Within DFT (r2SCAN), ordered Ba₀.₃Sr₀.₆Ca₀.₁ [P2₁/m, no. 11] is found to have an E_form of 0.0 eV atom⁻¹.